{"compound": "amorphous Ga-Zn mixed oxide with a molar Ga-to-Zn ratio of 2:1", "system": "O atom (bonded to 2 Ga and 1 Zn; 2.34 Å from the defect) at an O vacancy holding one H (charge -1; as H on metal; the missing O was bonded to 3 Ga; nearest metals Ga at 1.9 Å, Ga at 1.9 Å, Ga at 2.3 Å, Zn at 3.2 Å and Ga at 3.3 Å)", "method": "r2SCAN meta-GGA", "remark": "not checked against measurements; a learned potential made the glass; metals trap two of the electrons, and in HSE06 such forms are almost never as stable as charge +1; without the cell's charged background, about 0.2 eV higher per unit of positive charge; with the core hole its sign may differ", "O 1s XPS binding energy shift (initial-state approximation) referenced to the mean of all O sites in the defect-free film [eV]": 0.14, "initial-state O 1s core-level binding energy shift relative to the same atom in the defect-free structure [eV]": 0.46}
{"compound": "InGaZnO4 (R3m) with F on 2.78% of the O sites (1.4×10²¹ cm⁻³)", "system": "crystal with Ga and Zn in separate layers, periodic array of neutral dopants, site beside 1 Ga and 3 Zn, at the undoped r2SCAN lattice, site symmetry m, no spin-orbit coupling", "method": "TASK on r²SCAN geometries", "remark": "not checked against measurements; another form is close in energy, and other methods may prefer it", "EF − E_CBM of the pure host at equal electron concentration with a homogeneous compensating background charge [eV]": 1.262}
{"compound": "amorphous Al2O3 bearing 7.2 OH groups per square nanometer", "system": "N atom (in C12H31N4W; bonded to H, 2 C and W; donating an H bond to O) of reacted W(NtBu)2(NMe2)2 (turned into C12H31N4W (with H from the slab, on O)), coverage 0.45 per nm²", "method": "HSE06 ΔSCF on r²SCAN+rVV10 geometries", "remark": "not checked against measurements; one small patch, and a learned potential made the glass; the surface is metastable, as it has a lower form; other products may be lower", "core-level N 1s binding-energy shift (relative to N bonded to 2 C and W in gaseous W(NtBu)2(NMe2)2) [eV]": 1.92}
{"compound": "gas-phase Ga(NH2)⁺ production via e⁻ + Ga(NH2)2 → Ga(NH2)⁺ + NH2 + 2e⁻", "method": "B2GP-PLYP-D3(BJ)//ωB97X-D3(BJ)", "remark": "not checked against measurements", "0 K thermochemical threshold energy [eV]": 10.15}
{"compound": "the aqueous conversion of [Zr(C2H3O2)2(OH)2(H2O)] (pentagonal bipyramidal, singlet, ligand bound by 4 carboxyl O) to [Zr(C2H3O2)2(OH)2(H2O)3] (pentagonal bipyramidal, singlet, ligand bound by 2 carboxyl O)", "system": "balanced by liquid water; ligand, in any protonation state: acetate", "method": "ωB97M-V/SMD//B3LYP-D4 with 12 explicit outer waters and a learned potential's vibrations", "remark": "not checked against measurements; unsure by about 10 kJ/mol", "standard Gibbs energy difference (products − reactants) at 25 °C [kJ/mol]": 12.0}
{"compound": "Nb single atom on pristine 1T-phase ZrS2 monolayer, free-standing", "method": "HSE06+rVV10 on r²SCAN+rVV10 geometries", "remark": "not checked against measurements", "permeation barrier across the sheet, referenced to the landing site [eV]": 2.59}
{"compound": "free pair of neutral aluminum and osmium atoms", "system": "lowest electronic state found, classical scattering by the repulsive part of the potential, by centre-of-mass energy", "method": "scalar-relativistic MP2", "remark": "not checked against measurements", "σMT(E = 100 eV) [Å²]": 3.85}
{"compound": "wet-etch reaction in which aqueous F⁻ breaks the Si-H bond of a Si(GeH3)(OH)2-H cluster modeling SiGe", "system": "3 further explicit waters, etchant at 1 mol/L, associative path", "method": "r²SCAN-D4/SMD//B3LYP-D4", "remark": "this method missed its lab check", "G(product complex) − G(separated reactants) at 25 °C [kJ/mol]": -73.9}
{"compound": "La3Ni2B2N3", "space_group": "I4/mmm", "system": "r2SCAN structure", "method": "r²SCAN + Boltzmann transport with a constant relaxation time", "remark": "this method missed its lab check on Hall coefficients for a constant mean free path; so anisotropic that a polycrystal's value can lie far from the mean", "low-field Hall coefficient R0 for H ∥ a at T = 295 K [×10⁻¹⁰ m³/C]": -5.18, "RH (ordinary, B → 0, B ∥ c, T = 295 K, negative if electron-like) [×10⁻¹⁰ m³/C]": -1.64, "ordinary ⟨RH⟩ (295 K, B → 0, orientation average) [×10⁻¹⁰ m³/C]": -4.00}
{"compound": "gas-phase dissociation BH3(NCMe)⁺ → BH3⁺ + MeCN", "system": "NCMe: acetonitrile", "method": "ωB97M-V//ωB97X-D3(BJ)", "remark": "not checked against measurements", "dissociation energy (T = 0 K) [eV]": 3.93}
{"compound": "t-phase Hf0.5Zr0.5O2 (space group P42/nmc) with 3.12 cation% Si", "system": "stress-free, one quasi-random Zr16Hf15SiO64 cell", "method": "DFT-LDA", "remark": "not checked against measurements", "shortest pseudocubic lattice parameter [Å]": 5.013, "median of the three pseudocubic lattice parameters [Å]": 5.017, "pseudocubic long-axis length [Å]": 5.084}
{"compound": "pseudomorphic Ti/W(110)", "method": "DFT (PBEsol)", "remark": "the same calculation in r2SCAN+rVV10 missed its lab check on wetting", "incremental formation energy per atom of layer 1 vs. unstrained bulk metal (negative values indicate wetting) [eV]": -0.71, "energy cost per atom of growing monolayer 2 from strain-free bulk metal [eV]": 0.07, "energy cost per atom of growing monolayer 3 from strain-free bulk metal [eV]": 0.06, "surface energy change Δγ at 1 ML, with the film metal referenced to its bulk [J/m^2]": -1.62, "average energy per atom to desorb the whole first monolayer as free atoms [eV]": 6.54, "burial energy per atom of the first monolayer, below the substrate's top layer [eV]": 0.43}
{"compound": "PH3/RuAl(110), clean surface", "system": "coverage 1.00 per nm², intact", "method": "r²SCAN+rVV10", "remark": "at best metastable, as a reacted form is lower in r2SCAN+rVV10", "shortest bond length between an P atom of the adsorbate and an Ru atom of the surface [Å]": 2.28, "largest P-H bond length change, adsorbed minus free molecule [Å]": -0.004}
{"compound": "gas-phase negative-ion formation process SeBr + e⁻ → Br + Se⁻", "method": "r²SCAN-D4//ωB97X-D3(BJ)", "remark": "not checked against measurements", "0 K thermochemical threshold energy [eV]": 0.44}
{"compound": "Ta(CH3)3Cl2 + AlH(CH3)2 → Ta(CH3)3Cl + AlH(CH3)2Cl reaction with all species adsorbed on Al-terminated Al3Ta(110)", "method": "harmonic transition-state theory on rev-vdW-DF2", "remark": "this method missed its lab check on barriers; an adsorbed state has a lower form, perhaps behind a barrier; DFT didn't follow the whole path", "200 °C forward rate constant per site at unit coverages, log10(k/s⁻¹)": 6.0, "300 °C forward rate constant per site at unit coverages, log10(k/s⁻¹)": 7.1, "400 °C forward rate constant per site at unit coverages, log10(k/s⁻¹)": 7.9}
{"compound": "gas-phase reaction VF → V + F", "method": "PBE0-D3(BJ)", "d(V-F) to the leaving ligand in the reactant [Å]": 1.775, "total WMBO to the leaving ligand": 0.76, "relaxed force constant of the breaking bond [N/m]": 377, "q_Bader(leaving ligand) in the reactant [e]": -0.73, "electronic bond dissociation energy without fragment relaxation [kJ/mol]": 579}
{"compound": "Pca2₁ HfO2 with 6.25% Fe on cation sites, compensated by vacancies on 1.56% of O sites", "system": "stress-free, one quasi-random Hf30Fe2O63 cell, uniform polarization reversal with the polar and spacer layers swapping roles", "method": "HSE06 on r²SCAN+rVV10 geometries", "remark": "another path to the same state is lower", "computed electronic band gap (at the transition state) [eV]": 4.02}
{"compound": "HfO2:V,N (P21/c monoclinic) with 3.12% cation-site V and 1.56% anion-site N", "system": "stress-free, one quasi-random Hf31VO63N cell", "method": "r²SCAN+rVV10", "mean net Bader charge of V [e]": 2.17, "mean net Bader charge of Hf [e]": 2.72, "mean net Bader charge of O [e]": -1.36, "mean net Bader charge of N [e]": -1.14}
{"compound": "the sublimation 1/3 Ga3(NMe2)3H6(s) → GaC2H8N(g)", "system": "molecular crystal, space group P21/c, 4 formula units per primitive cell", "method": "r²SCAN-D4//rev-vdW-DF2", "remark": "the same calculation in rev-vdW-DF2 missed its lab check on differences between like compounds", "energy of sublimation in the static-lattice approximation [kJ/mol]": 135.5, "subl. enthalpy (298 K) [kJ/mol]": 129.0}
{"compound": "Si0.5Ge0.5(100)-(2×1), with one H on each dimer atom", "system": "etch step (*Ge)(*GeH)(*Si)SiH + H2O(g) → (*Ge)(*Si)SiH(OH) + *GeH2 (H2O breaking the Si-Ge dimer bond), at a site where one Si atom starts bonded to H at 1.49, Si at 2.36, Ge at 2.40, Ge at 2.45 Å, 1.22 nm² cell", "method": "RPBE//r²SCAN+rVV10", "remark": "not checked against measurements; one random arrangement of the alloy", "initial-state adsorption energy E_ads (negative values indicate binding) [eV]": 0.10, "reaction energy with the separated reactants as the zero of energy [eV]": -0.19, "reaction energy from the separated reactants to the product, at the best site found [eV]": -0.27}
{"compound": "free pair of neutral arsenic and cesium atoms", "system": "lowest electronic state found, spin-unrestricted", "method": "scalar-relativistic r²SCAN", "mean-square total spin ⟨S²⟩ at a distance of 0.3 Å": 2.01, "mean-square total spin ⟨S²⟩ at a distance of 0.35 Å": 0.00, "mean-square total spin ⟨S²⟩ at a distance of 0.4 Å": 2.00, "mean-square total spin ⟨S²⟩ at a distance of 0.45 Å": 1.00, "mean-square total spin ⟨S²⟩ at a distance of 0.5 Å": 2.01, "mean-square total spin ⟨S²⟩ at a distance of 0.6 Å": 6.01}
{"compound": "pseudomorphic monolayer of Ag on Ru(0001)", "method": "RPBE", "remark": "the added element's arrangement is assumed", "work function Φ [eV]": 4.40}
{"compound": "Pt(CO) adsorbed on Si-terminated PtSi(011) (axes b < a < c)", "method": "r²SCAN+rVV10//rev-vdW-DF2", "remark": "the same calculation in rev-vdW-DF2 missed its lab check", "formation energy relative to Pt(s), CH4(g), H2O(g) and H2(g) [eV]": 1.29}
{"compound": "gaseous Ga(iPr)3", "system": "name: triisopropylgallium", "method": "ωB97X-D3(BJ)", "E_ZPE [eV]": 7.632}